{"formula": "Hf2Fe3Pt", "sg": "P63/mmc", "xc": "r2SCAN meta-GGA", "computed E_g [eV]": 0.00}